Simulation summary

LC-ωPBE + transition-state theory with a kT/h prefactor predicts that a near-interface Si dangling bond with three O back-bonds at SiO₂/Si-strained Si₀.₅Ge₀.₅(001) (3.6 Å into the amorphous SiO2 from interface 2, total charge 0, reaction: Si• + HCl → Si-Cl + H) (remark: one path at one site in one model; an end point may not be fully relaxed; not checked against measurements) has a log10 of the forward rate constant (s⁻¹) from the ZPE-corrected barrier at 125 °C of 5.9, a log10 of the forward rate constant (s⁻¹) from the ZPE-corrected barrier at 400 °C of 9.0, a decadic logarithm of the ZPVE-corrected rate constant of the reverse reaction in s⁻¹ at 125 °C of -1.7 and a decadic logarithm of the ZPVE-corrected rate constant of the reverse reaction in s⁻¹ at 400 °C of 4.5.

HSE06 + transition-state theory with a kT/h prefactor predicts that V_O near the interfaces of a HfO₂/SiO₂ bilayer on Si(001) (1.6 Å into the amorphous HfO2 from interface 2, the first interface of SiO2 with HfO2, total charge +1, reaction: H in the O vacancy → the vacancy + H on a nearby anion) (remark: one path at one site in one model; not checked against measurements) has a log10 of the forward rate constant (s⁻¹) from the ZPE-corrected barrier at 125 °C of -22.9, a log10 of the forward rate constant (s⁻¹) from the ZPE-corrected barrier at 400 °C of -8.0, a decadic logarithm of the ZPVE-corrected rate constant of the reverse reaction in s⁻¹ at 125 °C of 5.7 and a decadic logarithm of the ZPVE-corrected rate constant of the reverse reaction in s⁻¹ at 400 °C of 8.9.

HSE06 + transition-state theory with a kT/h prefactor predicts that a dangling bond on an N atom bonded to two Si, near the Si₂N₂O–Si(001) interface (0.9 Å into the amorphous Si2N2O from interface 1, total charge -1, reaction: N-H + H in a bond of the channel → bare N + H2) (remark: one path at one site in one model; the bonds that change differ from those named; not checked against measurements) has a log10 of the forward rate constant (s⁻¹) from the ZPE-corrected barrier at 125 °C of -4.5, a log10 of the forward rate constant (s⁻¹) from the ZPE-corrected barrier at 400 °C of 2.8, a decadic logarithm of the ZPVE-corrected rate constant of the reverse reaction in s⁻¹ at 125 °C of 2.7 and a decadic logarithm of the ZPVE-corrected rate constant of the reverse reaction in s⁻¹ at 400 °C of 7.1.

r2SCAN + transition-state theory with a kT/h prefactor gives a regular Si-Si bond near the nitrided SiO₂/Si(001) interface (1.2 Å into the Si from interface 1, total charge 0, reaction: Si-Si + H2O → Si-OH + H-Si) (remark: one path at one site in one model; not checked against measurements) a log10 of the forward rate constant (s⁻¹) from the ZPE-corrected barrier at 125 °C of -10.4, a log10 of the forward rate constant (s⁻¹) from the ZPE-corrected barrier at 400 °C of -0.7, a decadic logarithm of the ZPVE-corrected rate constant of the reverse reaction in s⁻¹ at 125 °C of -4.6 and a decadic logarithm of the ZPVE-corrected rate constant of the reverse reaction in s⁻¹ at 400 °C of 2.8.

HSE06 + transition-state theory with a kT/h prefactor predicts that V_O near the a-SiO₂/a-InGaZnO₄ interface, model 2 (5.4 Å into the amorphous SiO2 from interface 1, total charge +1, reaction: Si-H-Si → Si-Si + H on a nearby anion) (remark: one path at one site in one model; not checked against measurements) has a log10 of the forward rate constant (s⁻¹) from the ZPE-corrected barrier at 125 °C of -13.3 and a log10 of the forward rate constant (s⁻¹) from the ZPE-corrected barrier at 400 °C of -2.4.

HSE06 + transition-state theory with a kT/h prefactor gives regular Hf-O bonding site near the all-amorphous interface of HfO₂ on InGaZn₄O₇ (0.9 Å into the amorphous HfO2 from interface 1, total charge 0, reaction: Hf-O + H2 → Hf-H + H-O) (remark: one path at one site in one model; the reactants have a lower arrangement; not checked against measurements) a log10 of the forward rate constant (s⁻¹) from the ZPE-corrected barrier at 125 °C of 11.0 and a log10 of the forward rate constant (s⁻¹) from the ZPE-corrected barrier at 400 °C of 12.0.

RPBE + transition-state theory with a kT/h prefactor predicts that Si_2O≡Si dangling bond near the Si(001)/Al₂O₃ interface (0.6 Å into the Si from interface 2, the lower (001) face of Si against Al2O3, total charge 0, reaction: Si-H → bare Si + H in a nearby bond) (remark: one path at one site in one model; the same calculation in HSE06 missed its lab check) has a log10 of the forward rate constant (s⁻¹) from the ZPE-corrected barrier at 125 °C of -18.0, a log10 of the forward rate constant (s⁻¹) from the ZPE-corrected barrier at 400 °C of -5.2, a decadic logarithm of the ZPVE-corrected rate constant of the reverse reaction in s⁻¹ at 125 °C of 7.0 and a decadic logarithm of the ZPVE-corrected rate constant of the reverse reaction in s⁻¹ at 400 °C of 9.6.

HISS + transition-state theory with a kT/h prefactor gives a Si dangling bond (backed by two C and one N) near the interface of nitrided SiO2 on 4H-SiC(11-20) (0.6 Å into the 4H-SiC from interface 2, total charge 0, reaction: Si• + NH3 → Si-NH2 + H) (remark: one path at one site in one model; the bonds that change differ from those named; an end point may not be fully relaxed; not checked against measurements) a log10 of the forward rate constant (s⁻¹) from the ZPE-corrected barrier at 125 °C of -7.5, a log10 of the forward rate constant (s⁻¹) from the ZPE-corrected barrier at 400 °C of 1.0, a decadic logarithm of the ZPVE-corrected rate constant of the reverse reaction in s⁻¹ at 125 °C of 2.1 and a decadic logarithm of the ZPVE-corrected rate constant of the reverse reaction in s⁻¹ at 400 °C of 6.8.

HISS + transition-state theory with a kT/h prefactor predicts that a regular Ga-O bond near the interface of amorphous HfO2 on amorphous InGa3Zn2O8 (1.6 Å into the amorphous InGa3Zn2O8 from interface 2, total charge 0, reaction: Ga-O + H2O → Ga-OH + H-O) (remark: one path at one site in one model; not checked against measurements) has a log10 of the forward rate constant (s⁻¹) from the ZPE-corrected barrier at 125 °C of -13.7, a log10 of the forward rate constant (s⁻¹) from the ZPE-corrected barrier at 400 °C of -2.6, a decadic logarithm of the ZPVE-corrected rate constant of the reverse reaction in s⁻¹ at 125 °C of -11.0 and a decadic logarithm of the ZPVE-corrected rate constant of the reverse reaction in s⁻¹ at 400 °C of -1.0.

HSE06 + transition-state theory with a kT/h prefactor predicts that V_O near the interface of orthorhombic Hf₀.₅Zr₀.₅O₂ with its (100) face on amorphous Al₂O₃ (0.0 Å into the amorphous Al2O3 from interface 1, total charge 0, reaction: among the atoms of the O vacancy + H2, a step that breaks Al-H and Al-H and forms Zr-H and Hf-H) (remark: one path at one site in one model; a more direct path may be much lower; a higher saddle may be missing; more than one step, with one saddle converged; not checked against measurements) has a log10 of the forward rate constant (s⁻¹) from the ZPE-corrected barrier at 125 °C of 0.0 and a log10 of the forward rate constant (s⁻¹) from the ZPE-corrected barrier at 400 °C of 5.5.

r2SCAN + transition-state theory with a kT/h prefactor gives Ge_2O≡Ge dangling bond near the Ge(001)/GeO₂ interface (0.9 Å into the Ge from interface 1, total charge +1, reaction: Ge-H + H on an anion → bare Ge + H2) (remark: one path at one site in one model; the reactants have a lower arrangement; not checked against measurements) a log10 of the forward rate constant (s⁻¹) from the ZPE-corrected barrier at 125 °C of 4.1 and a log10 of the forward rate constant (s⁻¹) from the ZPE-corrected barrier at 400 °C of 8.0.

r2SCAN + transition-state theory with a kT/h prefactor gives V_O defect in the interface region of a-Al₂O₃ on a-In₃GaZn₂O₈ (6.6 Å into the amorphous In3GaZn2O8 from interface 2, total charge +1, reaction: H in the O vacancy → the vacancy + H on a nearby anion) (remark: one path at one site in one model; an end point may not be fully relaxed; not checked against measurements) a log10 of the forward rate constant (s⁻¹) from the ZPE-corrected barrier at 125 °C of 5.2 and a log10 of the forward rate constant (s⁻¹) from the ZPE-corrected barrier at 400 °C of 8.6.

HISS + transition-state theory with a kT/h prefactor predicts that an N vacancy near the interface of Si₃N₄ on polar GaN surfaces (1.4 Å into the amorphous Si3N4 from interface 2, the N face, (000-1), of GaN against Si3N4, total charge +2, reaction: H in the N vacancy → the vacancy + H on a nearby anion) (remark: one path at one site in one model; not checked against measurements) has a log10 of the forward rate constant (s⁻¹) from the ZPE-corrected barrier at 125 °C of -2.6, a log10 of the forward rate constant (s⁻¹) from the ZPE-corrected barrier at 400 °C of 4.0, a decadic logarithm of the ZPVE-corrected rate constant of the reverse reaction in s⁻¹ at 125 °C of -22.0 and a decadic logarithm of the ZPVE-corrected rate constant of the reverse reaction in s⁻¹ at 400 °C of -7.5.

RPBE + transition-state theory with a kT/h prefactor predicts that an N dangling bond (backed by three Ga) near the interface of SiO₂ on the polar faces of GaN (0.9 Å into the GaN from interface 2, the N face, (000-1), of GaN against SiO2, total charge 0, reaction: N• + H2 → N-H + H) (remark: one path at one site in one model; a higher saddle may be missing; not checked against measurements) has a log10 of the forward rate constant (s⁻¹) from the ZPE-corrected barrier at 125 °C of -5.2, a log10 of the forward rate constant (s⁻¹) from the ZPE-corrected barrier at 400 °C of 2.4, a decadic logarithm of the ZPVE-corrected rate constant of the reverse reaction in s⁻¹ at 125 °C of -7.6 and a decadic logarithm of the ZPVE-corrected rate constant of the reverse reaction in s⁻¹ at 400 °C of 1.0.

r2SCAN + transition-state theory with a kT/h prefactor predicts that an O vacancy close to the interface between Al₂O₃ and the cation-terminated (001) surface of In₀.₅Ga₀.₅As (0.1 Å into the In0.5Ga0.5As from interface 1, the upper cation-terminated (001) face of In0.5Ga0.5As against Al2O3, total charge +2, reaction: H in the O vacancy + H on a nearby anion → the vacancy + H2) (remark: one path at one site in one model; not checked against measurements) has a log10 of the forward rate constant (s⁻¹) from the ZPE-corrected barrier at 125 °C of -3.2 and a log10 of the forward rate constant (s⁻¹) from the ZPE-corrected barrier at 400 °C of 3.6.

HISS + transition-state theory with a kT/h prefactor gives a dangling bond on a Si atom back-bonded to three Si, near the interface between SiO₂ and Si-strained Si₀.₇₅Ge₀.₂₅(001) (0.8 Å into the Si0.75Ge0.25 from interface 2, total charge +1, reaction: Si-H + H on an anion → bare Si + H2) (remark: one path at one site in one model; the H2 is bound to the site; the reactants have a lower arrangement; the same calculation in HSE06 missed its lab check) a log10 of the forward rate constant (s⁻¹) from the ZPE-corrected barrier at 125 °C of 9.9 and a log10 of the forward rate constant (s⁻¹) from the ZPE-corrected barrier at 400 °C of 11.3.

r2SCAN+rVV10 + transition-state theory with a kT/h prefactor gives a Si dangling bond (backed by one Ge, one O and one Si) near the interface of HfO2/SiO2 on Si0.75Ge0.25(001) strained to Si (0.6 Å into the Si0.75Ge0.25 from interface 1, the upper (001) face of Si0.75Ge0.25 against SiO2, total charge 0, reaction: Si• + HF → Si-F + H) (remark: one path at one site in one model; the released atom ends up bonded, not free; the reactants have a lower arrangement; not checked against measurements) a log10 of the forward rate constant (s⁻¹) from the ZPE-corrected barrier at 125 °C of 2.6 and a log10 of the forward rate constant (s⁻¹) from the ZPE-corrected barrier at 400 °C of 7.0.

RPBE + transition-state theory with a kT/h prefactor predicts that V_O defect in the interface region of a-HfO₂ on a-InGaZnO₄ (6.7 Å into the amorphous InGaZnO4 from interface 2, total charge 0, reaction: the O vacancy + H2 → 2 H on its cations) (remark: one path at one site in one model; may include a change elsewhere in the stack; the reactants have a lower arrangement; not checked against measurements) has a log10 of the forward rate constant (s⁻¹) from the ZPE-corrected barrier at 125 °C of 5.9 and a log10 of the forward rate constant (s⁻¹) from the ZPE-corrected barrier at 400 °C of 9.0.

RPBE + transition-state theory with a kT/h prefactor predicts that regular Hf-O bonding site near the all-amorphous interface of HfO₂ on In₃GaZn₂O₈ (1.7 Å into the amorphous HfO2 from interface 1, total charge 0, reaction: among the atoms of Hf-O + H2, a step that breaks Zn-O and H-H and forms In-H, Zn-O and O-H) (remark: one path at one site in one model; a more direct path may be much lower; not checked against measurements) has a log10 of the forward rate constant (s⁻¹) from the ZPE-corrected barrier at 125 °C of 8.2, a log10 of the forward rate constant (s⁻¹) from the ZPE-corrected barrier at 400 °C of 10.3, a decadic logarithm of the ZPVE-corrected rate constant of the reverse reaction in s⁻¹ at 125 °C of 9.4 and a decadic logarithm of the ZPVE-corrected rate constant of the reverse reaction in s⁻¹ at 400 °C of 11.1.

HISS + transition-state theory with a kT/h prefactor gives V_O defect in the interface region of a-HfO₂ on a-In₂O₃ (5.4 Å into the amorphous HfO2 from interface 1, total charge +1, reaction: H in the O vacancy → the vacancy + H on a nearby anion) (remark: one path at one site in one model; an end point may not be fully relaxed; not checked against measurements) a log10 of the forward rate constant (s⁻¹) from the ZPE-corrected barrier at 125 °C of -18.6 and a log10 of the forward rate constant (s⁻¹) from the ZPE-corrected barrier at 400 °C of -5.5.

r2SCAN+rVV10 + transition-state theory with a kT/h prefactor predicts that regular Al-O bonding site near the all-amorphous interface of Al₂O₃ on InGa₃Zn₂O₈ (0.1 Å into the amorphous InGa3Zn2O8 from interface 1, total charge 0, reaction: among the atoms of Al-O + H2, a step that breaks In-O and H-H and forms In-H, Zn-O and O-H) (remark: one path at one site in one model; a more direct path may be much lower; not checked against measurements) has a log10 of the forward rate constant (s⁻¹) from the ZPE-corrected barrier at 125 °C of 2.2 and a log10 of the forward rate constant (s⁻¹) from the ZPE-corrected barrier at 400 °C of 6.8.

LC-ωPBE + transition-state theory with a kT/h prefactor gives an As dangling bond (backed by two Ga and one As) near the interface of Al2O3 on As-terminated GaAs(001) (1.2 Å into the GaAs from interface 1, the upper As-terminated (001) face of GaAs against Al2O3, total charge 0, reaction: As• + H2 → As-H + H) (remark: one path at one site in one model; the dangling bond's spin starts on another atom; a route with other bond changes is lower; the released atom ends up bonded, not free; not checked against measurements) a log10 of the forward rate constant (s⁻¹) from the ZPE-corrected barrier at 125 °C of 4.5, a log10 of the forward rate constant (s⁻¹) from the ZPE-corrected barrier at 400 °C of 8.2, a decadic logarithm of the ZPVE-corrected rate constant of the reverse reaction in s⁻¹ at 125 °C of 2.5 and a decadic logarithm of the ZPVE-corrected rate constant of the reverse reaction in s⁻¹ at 400 °C of 7.0.

HSE06 + transition-state theory with a kT/h prefactor gives missing N atom near the interface of an Al₂O₃ film on Al₀.₂₅Ga₀.₇₅N(0001) (1.5 Å into the Al0.25Ga0.75N from interface 1, the Ga face, (0001), of Al0.25Ga0.75N against Al2O3, total charge +2, reaction: H in the N vacancy → the vacancy + H on a nearby anion) (remark: one path at one site in one model; not checked against measurements) a log10 of the forward rate constant (s⁻¹) from the ZPE-corrected barrier at 125 °C of -9.6 and a log10 of the forward rate constant (s⁻¹) from the ZPE-corrected barrier at 400 °C of -0.2.

r2SCAN + transition-state theory with a kT/h prefactor predicts that V_O defect in the interface region of a-HfO₂ on a-SiO₂ (1.5 Å into the amorphous SiO2 from interface 1, total charge +2, reaction: H in the O vacancy + H on a nearby anion → the vacancy + H2) (remark: one path at one site in one model; more than one step, with one saddle converged; the reactants have a lower arrangement; not checked against measurements) has a log10 of the forward rate constant (s⁻¹) from the ZPE-corrected barrier at 125 °C of 0.2 and a log10 of the forward rate constant (s⁻¹) from the ZPE-corrected barrier at 400 °C of 5.6.

r2SCAN + transition-state theory with a kT/h prefactor predicts that an O vacancy near the interface of amorphous Al2O3 on amorphous InGaZn4O7 (1.4 Å into the amorphous InGaZn4O7 from interface 2, total charge +2, reaction: H in the O vacancy + H on a nearby anion → the vacancy + H2) (remark: one path at one site in one model; not checked against measurements) has a log10 of the forward rate constant (s⁻¹) from the ZPE-corrected barrier at 125 °C of 3.7, a log10 of the forward rate constant (s⁻¹) from the ZPE-corrected barrier at 400 °C of 7.7, a decadic logarithm of the ZPVE-corrected rate constant of the reverse reaction in s⁻¹ at 125 °C of 9.1 and a decadic logarithm of the ZPVE-corrected rate constant of the reverse reaction in s⁻¹ at 400 °C of 10.9.

r2SCAN + transition-state theory with a kT/h prefactor predicts that Ge_2O≡Ge dangling bond near the Ge(001)/SiO₂ interface (0.6 Å into the Ge from interface 1, total charge 0, reaction: Ge-H → bare Ge + H in a nearby bond) (remark: one path at one site in one model; not checked against measurements) has a log10 of the forward rate constant (s⁻¹) from the ZPE-corrected barrier at 125 °C of -9.5, a log10 of the forward rate constant (s⁻¹) from the ZPE-corrected barrier at 400 °C of -0.1, a decadic logarithm of the ZPVE-corrected rate constant of the reverse reaction in s⁻¹ at 125 °C of 5.9 and a decadic logarithm of the ZPVE-corrected rate constant of the reverse reaction in s⁻¹ at 400 °C of 9.0.

HISS + transition-state theory with a kT/h prefactor gives regular Al-O bonding site near the all-amorphous interface of Al₂O₃ on InGaZnO₄ (0.3 Å into the amorphous InGaZnO4 from interface 1, total charge 0, reaction: among the atoms of Al-O + H2, a step that breaks In-O, Zn-O, Zn-O and H-H and forms Zn-O, Zn-H, Zn-O and O-H) (remark: one path at one site in one model; a more direct path may be much lower; not checked against measurements) a log10 of the forward rate constant (s⁻¹) from the ZPE-corrected barrier at 125 °C of -12.1, a log10 of the forward rate constant (s⁻¹) from the ZPE-corrected barrier at 400 °C of -1.7, a decadic logarithm of the ZPVE-corrected rate constant of the reverse reaction in s⁻¹ at 125 °C of 0.3 and a decadic logarithm of the ZPVE-corrected rate constant of the reverse reaction in s⁻¹ at 400 °C of 5.7.

HSE06 + transition-state theory with a kT/h prefactor gives a dangling-bond center P2O≡In• near the interface between Al₂O₃ and an In-terminated InP(001) substrate (0.5 Å into the InP from interface 1, the upper cation-terminated (001) face of InP against Al2O3, total charge 0, reaction: In• + H2 → In-H + H) (remark: one path at one site in one model; the released atom ends up bonded, not free; not checked against measurements) a log10 of the forward rate constant (s⁻¹) from the ZPE-corrected barrier at 125 °C of -1.2 and a log10 of the forward rate constant (s⁻¹) from the ZPE-corrected barrier at 400 °C of 4.8.

HSE06 + transition-state theory with a kT/h prefactor predicts that O vacancy close to the Si(001)/Si₄O₅N₂ interface (0.8 Å into the amorphous Si4O5N2 from interface 1, total charge 0, reaction: among the atoms of Si-Si + H2, a step that breaks H-H and forms Si-H and Si-H) (remark: one path at one site in one model; a more direct path may be much lower; not checked against measurements) has a log10 of the forward rate constant (s⁻¹) from the ZPE-corrected barrier at 125 °C of 4.5, a log10 of the forward rate constant (s⁻¹) from the ZPE-corrected barrier at 400 °C of 8.2, a decadic logarithm of the ZPVE-corrected rate constant of the reverse reaction in s⁻¹ at 125 °C of -22.7 and a decadic logarithm of the ZPVE-corrected rate constant of the reverse reaction in s⁻¹ at 400 °C of -7.9.

HSE06 + transition-state theory with a kT/h prefactor gives a regular O atom near the interface of amorphous Al2O3 on bixbyite In2O3(001) (3.0 Å into the amorphous Al2O3 from interface 1, total charge +1, reaction: O-H → H on another O, sought towards the channel's middle) (remark: one path at one site in one model; not checked against measurements) a log10 of the forward rate constant (s⁻¹) from the ZPE-corrected barrier at 125 °C of 10.7, a log10 of the forward rate constant (s⁻¹) from the ZPE-corrected barrier at 400 °C of 11.8, a decadic logarithm of the ZPVE-corrected rate constant of the reverse reaction in s⁻¹ at 125 °C of 6.3 and a decadic logarithm of the ZPVE-corrected rate constant of the reverse reaction in s⁻¹ at 400 °C of 9.2.